Calculations on EtSH adsorbed on fluorinated MgO(111), with 13.1 bridging F per nm² (adsorbed without dissociation, 1.09/nm²) with r2SCAN+rVV10 yield a Bader charge on the adsorbate (net, positive for electron loss) of 0.02 e and a ΔE_vac on adsorption of 0.24 eV.
With rev-vdW-DF2, we obtain for SiH3 adsorbed on Ru/Si-terminated CsCl-type RuSi(110) precovered with 8.2 CH3 per nm² (A = 0.97 nm²) (remark: the surface itself rearranges; the layer rearranges into a higher form than its reference, and a lower one may exist) a Bader charge on the adsorbate (net) of 0.06 e, an adsorption-induced work function change of -0.04 eV and an upper end of the adsorbate's harmonic vibrational spectrum of 2116 cm⁻¹.
Calculations on atomic Al adsorbed on Al/Rh-terminated RhAl(110) precovered with 4.0 Cl per nm² (1.01 nm² cell) with rev-vdW-DF2 (remark: the layer rearranges into a higher form than its reference, and a lower one may exist; an adsorbed state may be short-lived) yield a Bader charge on the adsorbate (net) of 1.11 e, an adsorption-induced work function change of -0.16 eV and an upper end of the adsorbate's harmonic vibrational spectrum of 298 cm⁻¹.
With rev-vdW-DF2, we obtain for SiF3* on NbSi2(10-12) (Si-terminated) with 5.2 Cl per nm² pre-adsorbed (A = 1.53 nm²) a Bader charge on the adsorbate (net) of -0.28 e, an adsorption-induced work function change of 0.34 eV and an upper end of the adsorbate's harmonic vibrational spectrum of 899 cm⁻¹.
Calculations on Al(EtCp)I adsorbed on Al-terminated Ni2Al3(10-11) with rev-vdW-DF2 (remark: some starts fell apart, so it may be short-lived) yield a Bader charge on the adsorbate (net) of -1.77 e, an adsorbate-induced work function change, one adsorbate per 1.21 nm² of 0.13 eV and an upper end of the adsorbate's harmonic vibrational spectrum of 3082 cm⁻¹.
Calculations on H2 adsorbed on (100)-oriented, Co/Si-terminated CoSi after prior adsorption of 8.5 Cl atoms per nm² (A = 1.17 nm²) with rev-vdW-DF2 (remark: the surface itself rearranges) yield a Bader charge on the adsorbate (net) of 0.02 e, an adsorption-induced work function change of 0.02 eV and an upper end of the adsorbate's harmonic vibrational spectrum of 2965 cm⁻¹.
With r2SCAN+rVV10, we obtain for SiMe3Cl adsorbed on bare β-Si3N4(10-10) (adsorbed without dissociation, 0.76/nm²) (remark: at best metastable, as a reacted form is lower in r2SCAN+rVV10) a Bader charge on the adsorbate (net, positive for electron loss) of 0.04 e and a ΔE_vac on adsorption of -1.41 eV.
With rev-vdW-DF2, we obtain for SiH4 adsorbed on the CH3-precovered Si-terminated TaSi2(10-12) surface (7.9 CH3/nm²) (A = 1.53 nm²) (remark: the surface itself rearranges; the layer rearranges into a higher form than its reference, and a lower one may exist; it may split as it lands; the layer has a lower arrangement that the search missed) a Bader charge on the adsorbate (net) of -0.73 e, an adsorption-induced work function change of -0.17 eV and an upper end of the adsorbate's harmonic vibrational spectrum of 2163 cm⁻¹.
Calculations on amorphous Al2O3 with 7.2 F per nm², with adsorbed SiHCl3 (adsorbed without dissociation, 0.90/nm²) with r2SCAN+rVV10 (remark: one small patch, and a learned potential made the glass; the surface is metastable, as it has a lower form; at best metastable, as a reacted form is lower in r2SCAN+rVV10) yield a Bader charge on the adsorbate (net, positive for electron loss) of 0.04 e and a ΔE_vac on adsorption of -0.53 eV.
With rev-vdW-DF2, we obtain for atomic carbon adsorbed on rhodium (211) with CO preadsorbed at 9.4 per nm² (A = 1.07 nm²) a Bader charge on the adsorbate (net) of -0.51 e, an adsorption-induced work function change of -0.05 eV and an upper end of the adsorbate's harmonic vibrational spectrum of 639 cm⁻¹.
Calculations on AlH(CH3)2 adsorbate on gamma-TiAl(110) (Al termination) precovered with Br at 7.3 nm⁻² (A = 1.37 nm²) with rev-vdW-DF2 (remark: the surface itself rearranges; the layer has a lower arrangement that the search missed; may include a further rebuilding of the surface) yield a Bader charge on the adsorbate (net) of -0.04 e, an adsorption-induced work function change of -0.20 eV and an upper end of the adsorbate's harmonic vibrational spectrum of 3028 cm⁻¹.
Calculations on Al(CH3)2Cl adsorbed on Al/Sc-terminated Al3Sc(111) precovered with 2.5 (MeCp) per nm² (A = 2.03 nm²) with rev-vdW-DF2 (remark: the surface itself rearranges; the layer rearranges into a higher form than its reference, and a lower one may exist; may include a further rebuilding of the surface) yield a Bader charge on the adsorbate (net) of -0.50 e, an adsorption-induced work function change of 0.15 eV and an upper end of the adsorbate's harmonic vibrational spectrum of 3035 cm⁻¹.
Calculations on MoH/MoSi2(110) (tetragonal phase, Mo/Si-terminated) with rev-vdW-DF2 yield a Bader charge on the adsorbate (net) of -0.41 e, an adsorbate-induced work function change, one adsorbate per 1.25 nm² of -0.25 eV and an upper end of the adsorbate's harmonic vibrational spectrum of 1293 cm⁻¹.
Calculations on H2* on Al3Ti(110) (Al-terminated) with 6.4 I per nm² pre-adsorbed (A = 1.4 nm²) with rev-vdW-DF2 (remark: the layer has a lower arrangement that the search missed) yield a Bader charge on the adsorbate (net) of -0.01 e, an adsorption-induced work function change of 0.00 eV and an upper end of the adsorbate's harmonic vibrational spectrum of 4276 cm⁻¹.
With r2SCAN+rVV10, we obtain for Zr(NMe2)4 adsorbed on aminated monoclinic HfO2(001), with 3.8 bridging NH2 and 3.8 bridging OH per nm² (coverage 0.95 per nm², intact) (remark: partly dissociated, with a bond stretched by over 18%; the surface is metastable, as it has a lower form) a Bader charge on the adsorbate (net, positive for electron loss) of 0.00 e and a ΔE_vac on adsorption of -0.03 eV.
With r2SCAN+rVV10, we obtain for B2H6 adsorbed on Si(111)-(1×1)-Cl with monolayer Cl termination of the top Si atoms (adsorbed without dissociation, 0.87/nm²) a Bader charge on the adsorbate (net, positive for electron loss) of 0.00 e and a ΔE_vac on adsorption of 0.01 eV.
Calculations on (CH3)3CNH2 adsorbed on the (0001) surface of Ru precovered with 3.1 Me-amd per nm² (1.59 nm² cell, Me-amd: N,N'-dimethylacetamidinate) with rev-vdW-DF2 yield a Bader charge on the adsorbate (net) of 0.01 e, an adsorption-induced work function change of -0.07 eV and an upper end of the adsorbate's harmonic vibrational spectrum of 3417 cm⁻¹.
Calculations on NH2(ads) on I-precovered Mo(321) with an I areal density of 6.3 × 10^14 cm⁻² (A = 1.11 nm²) with rev-vdW-DF2 yield a Bader charge on the adsorbate (net) of -0.46 e, an adsorption-induced work function change of -0.10 eV and an upper end of the adsorbate's harmonic vibrational spectrum of 3415 cm⁻¹.
Calculations on SiH3(NMe2) adsorbed on Ge(100)-(2×1), with one SH and one H on each dimer, and every SH on the same side of the row (coverage 0.78 per nm², intact) with r2SCAN+rVV10 (remark: at best metastable, as a reacted form is lower in r2SCAN+rVV10) yield a Bader charge on the adsorbate (net, positive for electron loss) of -0.01 e and a ΔE_vac on adsorption of -0.13 eV.
With rev-vdW-DF2, we obtain for Mo(CH3C(CH2)(CH3)N)((CH3)3CN)(N(CH3)2)2 adsorbed on Si-terminated Mo5Si3(110) a Bader charge on the adsorbate (net) of -2.28 e, an adsorbate-induced work function change, one adsorbate per 1.68 nm² of -1.17 eV and an upper end of the adsorbate's harmonic vibrational spectrum of 3107 cm⁻¹.
Calculations on Ni(C2H5)Cl(ads) on NiAl(100) with Al termination with rev-vdW-DF2 yield a Bader charge on the adsorbate (net) of -2.46 e, an adsorbate-induced work function change, one adsorbate per 1.0 nm² of 0.06 eV and an upper end of the adsorbate's harmonic vibrational spectrum of 2999 cm⁻¹.
With rev-vdW-DF2, we obtain for Co(CO)4* on CoSi2(111) (Si-terminated) with 5.4 Co per nm² pre-adsorbed (A = 1.12 nm²) (remark: an adsorbed state may be short-lived; it may split as it lands) a Bader charge on the adsorbate (net) of -0.73 e, an adsorption-induced work function change of 0.65 eV and an upper end of the adsorbate's harmonic vibrational spectrum of 2037 cm⁻¹.
With r2SCAN+rVV10, we obtain for N2 on clean Pt(111) (adsorbed without dissociation, 0.94/nm²) a Bader charge on the adsorbate (net, positive for electron loss) of -0.08 e and a work function change upon adsorption of -0.21 eV.
With rev-vdW-DF2, we obtain for Ti(CH2) adsorbed on Si/Ti-terminated C54-TiSi2(131) (axes a < b < c) a Bader charge on the adsorbate (net) of -0.11 e, an adsorbate-induced work function change, one adsorbate per 1.11 nm² of -0.52 eV and an upper end of the adsorbate's harmonic vibrational spectrum of 2983 cm⁻¹.
With rev-vdW-DF2, we obtain for SiH3 on Si-terminated tetragonal WSi2(112) with 14.5 preadsorbed F atoms per nm² (A = 1.24 nm²) (remark: the surface itself rearranges; the layer rearranges into a higher form than its reference, and a lower one may exist; the layer has a lower arrangement that the search missed; may include a further rebuilding of the surface) a Bader charge on the adsorbate (net) of 0.35 e, an adsorption-induced work function change of -0.25 eV and an upper end of the adsorbate's harmonic vibrational spectrum of 2218 cm⁻¹.
With r2SCAN+rVV10, we obtain for Hf(NMe2)4 adsorbed on bare tetragonal SrTiO3(001), TiO2-ended (adsorbed without dissociation, 0.83/nm²) (remark: partly dissociated, with a bond stretched by over 18%; the real surface's reconstruction is left out; at best metastable, as a reacted form is lower in r2SCAN+rVV10; a bond of the surface opens) a Bader charge on the adsorbate (net, positive for electron loss) of 0.31 e and a ΔE_vac on adsorption of -0.25 eV.
With rev-vdW-DF2, we obtain for HI/IrSi(011) (b < a < c setting, Si-terminated) with 8.9 I/nm² preadsorbed (A = 1.57 nm²) a Bader charge on the adsorbate (net) of -0.03 e, an adsorption-induced work function change of 0.09 eV and an upper end of the adsorbate's harmonic vibrational spectrum of 1960 cm⁻¹.
Calculations on OH on the clean C(100) (2×1) surface, dimers symmetric (adsorbed without dissociation, 0.99/nm²) with r2SCAN+rVV10 yield a Bader charge on the adsorbate (net, positive for electron loss) of -0.55 e, a ΔE_vac on adsorption of -0.14 eV and an adsorbate magnetic moment, Hirshfeld spin analysis, magnitude of 0.03 μB.
With r2SCAN+rVV10, we obtain for Mo(CO)6 adsorbed on bare Ta(110) (coverage 0.81 per nm², intact) a Bader charge on the adsorbate (net, positive for electron loss) of -6.13 e and a work function change upon adsorption of 0.12 eV.
With r2SCAN+rVV10, we obtain for MoF6 on θ-TaN(0001) with a full NH layer in place of the next N layer (adsorbed without dissociation, 1.12/nm²) (remark: an idealized termination; a bond of the surface opens) a Bader charge on the adsorbate (net, positive for electron loss) of -1.66 e, a work function change upon adsorption of 2.66 eV and an adsorbate magnetic moment, Hirshfeld spin analysis, magnitude of 0.99 μB.
Calculations on RuCl4 adsorbed on aluminum-terminated RuAl(100) after deposition of 14.9 at./nm² of aluminum (A = 1.07 nm²) with rev-vdW-DF2 (remark: an adsorbed state may be short-lived; the layer is metastable) yield a Bader charge on the adsorbate (net) of -2.99 e, an adsorption-induced work function change of 0.43 eV and an upper end of the adsorbate's harmonic vibrational spectrum of 295 cm⁻¹.
With rev-vdW-DF2, we obtain for CH2 at Al-terminated ZrAl3(110) (D0₂₃ phase) a Bader charge on the adsorbate (net) of -1.41 e, an adsorbate-induced work function change, one adsorbate per 1.47 nm² of 0.08 eV and an upper end of the adsorbate's harmonic vibrational spectrum of 2999 cm⁻¹.